Calculated properties

PBEsol gives neutral antisite N on the Ga sublattice (N_{Ga}) in trigonal GaInN2 (space group P3m1, trigonal) (36-atom simulation cell) a mean outward NN displacement Δr around the defect of 0.108 angstrom and a maximum atomic displacement in the host lattice of 0.321 angstrom.
PBEsol predicts that a neutral Zn vacancy (V_{Zn}) (site 3 of 6) in trigonal S2SeTe3Zn6 (space group P3m1, trigonal) (36-atom simulation cell) has a mean outward NN displacement Δr around the defect of -0.064 angstrom and a maximum atomic displacement in the host lattice of 0.182 angstrom.
PBE gives a neutral Zn-on-Cd antisite (site 3 of 3) in Cd3Zn3S5Te (space group P3m1) (36-atom cell) a mean outward NN displacement Δr around the defect of -0.147 angstrom and a maximum atomic displacement in the host lattice of 0.187 angstrom.
PBEsol gives a neutral Zn vacancy (site 3 of 3) in MgZn3O4 (space group Cm) (under -2.4% of biaxial strain in the (11-20) plane, 32-atom cell) a mean outward NN displacement Δr around the defect of 0.132 angstrom and a maximum atomic displacement in the host lattice of 0.149 angstrom.
LDA predicts that a neutral O vacancy (V_{O}) (next to 3 Al and 1 Cu) in cubic Al4CuGaO8 (space group F-43m, cubic) (28-atom simulation cell) has a mean outward NN displacement Δr around the defect of -0.208 angstrom and a maximum atomic displacement in the host lattice of 0.712 angstrom.
PBEsol predicts that a neutral Ge vacancy in Ge3Si3N8 (space group P-6) (42-atom cell) has a mean outward NN displacement Δr around the defect of 0.031 angstrom and a maximum atomic displacement in the host lattice of 0.224 angstrom.
PBE gives a neutral Si vacancy (site 5 of 5) in NbSi5C6 (space group P3m1) (48-atom cell) a mean outward NN displacement Δr around the defect of 0.188 angstrom and a maximum atomic displacement in the host lattice of 0.216 angstrom.
PBEsol predicts that a neutral Pb vacancy (site 2 of 2) in Pb4SnTe5 (space group C2/m) (30-atom cell) has a mean outward NN displacement Δr around the defect of 0.002 angstrom and a maximum atomic displacement in the host lattice of 0.176 angstrom.
PBEsol gives neutral antisite Ta on the Hf sublattice (Ta_{Hf}) in rhombohedral HfSi2Ta (space group R-3m, rhombohedral) (28-atom simulation cell) a mean outward NN displacement Δr around the defect of -0.056 angstrom and a maximum atomic displacement in the host lattice of 0.066 angstrom.
r2SCAN gives a neutral N vacancy (V_{N}) (site 2 of 5) in monoclinic GaIn2N5Sc2 (space group Cm, monoclinic) (30-atom simulation cell) a mean outward NN displacement Δr around the defect of -0.005 angstrom and a maximum atomic displacement in the host lattice of 0.113 angstrom.
PBE gives a neutral O vacancy (3-fold site) in KLiTi4O8 (space group F-43m) (28-atom cell) a mean outward NN displacement Δr around the defect of 0.243 angstrom and a maximum atomic displacement in the host lattice of 0.571 angstrom.
r2SCAN+D3(BJ) gives a neutral Se vacancy (V_{Se}) (site 5 of 6) in triclinic Sb4Sc2Se6Te3 (space group P1, triclinic) (30-atom simulation cell) a mean outward NN displacement Δr around the defect of -0.103 angstrom and a maximum atomic displacement in the host lattice of 0.964 angstrom.
r2SCAN+D3(BJ) gives neutral antisite Sb on the Te sublattice (Sb_{Te}) (site 9 of 9) in triclinic BiSb5Te9 (space group P1, triclinic) (30-atom simulation cell) a mean outward NN displacement Δr around the defect of -0.080 angstrom and a maximum atomic displacement in the host lattice of 0.134 angstrom.
PBE predicts that a neutral Ga vacancy (V_{Ga}) (site 2 of 2) in tetragonal AlGaP2 (space group P-4m2, tetragonal) (24-atom simulation cell) has a mean outward NN displacement Δr around the defect of -0.014 angstrom and a maximum atomic displacement in the host lattice of 0.055 angstrom.
PBEsol predicts that a neutral Cu-on-Au antisite in AuCuAl4 (space group I422) (24-atom cell) has a mean outward NN displacement Δr around the defect of -0.074 angstrom and a maximum atomic displacement in the host lattice of 0.079 angstrom.
PBEsol predicts that a neutral Si vacancy (V_{Si}) (site 7 of 8) in rhombohedral GeSi4 (space group R3m, rhombohedral) (30-atom simulation cell) has a mean outward NN displacement Δr around the defect of -0.382 angstrom and a maximum atomic displacement in the host lattice of 0.739 angstrom.
r2SCAN predicts that a neutral N vacancy (V_{N}) in monoclinic BaC2N2S2 (space group C2/c, monoclinic) (28-atom simulation cell) has a mean outward NN displacement Δr around the defect of -0.733 angstrom and a maximum atomic displacement in the host lattice of 0.756 angstrom.
PBE predicts that a neutral Sb vacancy (V_{Sb}) (next to 1 Al and 3 Ga) in trigonal Al2GaSb3 (space group P3m1, trigonal) (24-atom simulation cell) has a mean outward NN displacement Δr around the defect of -0.167 angstrom and a maximum atomic displacement in the host lattice of 0.759 angstrom.
PBE gives a neutral Fe vacancy (V_{Fe}) in alpha-BiFeO3 (30-atom simulation cell) a mean outward NN displacement Δr around the defect of 0.239 angstrom and a maximum atomic displacement in the host lattice of 0.288 angstrom.
PBE gives neutral antisite In on the Al sublattice (In_{Al}) in rhombohedral AlIn3O6 (space group R3, rhombohedral) (40-atom simulation cell) a mean outward NN displacement Δr around the defect of 0.177 angstrom and a maximum atomic displacement in the host lattice of 0.218 angstrom.
PBEsol predicts that a neutral P vacancy (V_{P}) (site 1 of 2) in monoclinic CP4Ti5 (space group C2/m, monoclinic) (30-atom simulation cell) has a mean outward NN displacement Δr around the defect of 0.120 angstrom and a maximum atomic displacement in the host lattice of 0.144 angstrom.
PBEsol predicts that a neutral Cd vacancy (V_{Cd}) in cubic CdNi3O4 (space group Pm-3m, cubic) (32-atom simulation cell) has a mean outward NN displacement Δr around the defect of -0.068 angstrom and a maximum atomic displacement in the host lattice of 0.129 angstrom.
PBEsol predicts that a neutral N vacancy in ScInN2 (space group R-3m) (under +1.6% of biaxial strain in the (0001) plane ({111} on the underlying cubic axes), 28-atom cell) has a mean outward NN displacement Δr around the defect of 0.024 angstrom and a maximum atomic displacement in the host lattice of 0.135 angstrom.
PBE+D3(BJ) predicts that a neutral Se vacancy (V_{Se}) in hexagonal MoS2Se2Ta (space group P-6m2, hexagonal) (24-atom simulation cell) has a mean outward NN displacement Δr around the defect of -0.099 angstrom and a maximum atomic displacement in the host lattice of 0.132 angstrom.
PBEsol predicts that a neutral Ti vacancy (V_{Ti}) in rhombohedral AlO3Ti (space group R3c, rhombohedral) (40-atom simulation cell) has a mean outward NN displacement Δr around the defect of 0.136 angstrom and a maximum atomic displacement in the host lattice of 0.187 angstrom.
PBEsol gives neutral antisite Zr on the Pb sublattice (Zr_{Pb}) in monoclinic Hf2MoPb2Zr (space group C2/m, monoclinic) (36-atom simulation cell) a mean outward NN displacement Δr around the defect of 0.005 angstrom and a maximum atomic displacement in the host lattice of 0.239 angstrom.
PBE predicts that a neutral N vacancy (V_{N}) (site 3 of 4) in trigonal MoN2W (space group P3m1, trigonal) (32-atom simulation cell) has a mean outward NN displacement Δr around the defect of -0.020 angstrom and a maximum atomic displacement in the host lattice of 0.077 angstrom.
r2SCAN gives a neutral Ge vacancy (V_{Ge}) in TiSi2-type Ge2Ti (36-atom simulation cell) a mean outward NN displacement Δr around the defect of -0.054 angstrom and a maximum atomic displacement in the host lattice of 0.225 angstrom.
PBE predicts that a neutral Se vacancy (V_{Se}) (site 3 of 5) in monoclinic Cd4MgSe5 (space group Cm, monoclinic) (30-atom simulation cell) has a mean outward NN displacement Δr around the defect of -0.320 angstrom and a maximum atomic displacement in the host lattice of 0.679 angstrom.
PBE gives a neutral O vacancy (V_{O}) (next to 2 Sc and 1 Ta) in tetragonal O4ScTa (space group I41md, tetragonal) (36-atom simulation cell) a mean outward NN displacement Δr around the defect of 0.010 angstrom and a maximum atomic displacement in the host lattice of 0.112 angstrom.
PBE gives a neutral Al vacancy (V_{Al}) in tetragonal AlCuSe4Si (space group I-4, tetragonal) (35-atom simulation cell) a mean outward NN displacement Δr around the defect of -0.397 angstrom and a maximum atomic displacement in the host lattice of 0.566 angstrom.
PBEsol predicts that a neutral Se vacancy (V_{Se}) in trigonal Cd2SSe (space group P3m1, trigonal) (36-atom simulation cell) has a mean outward NN displacement Δr around the defect of -0.287 angstrom and a maximum atomic displacement in the host lattice of 0.657 angstrom.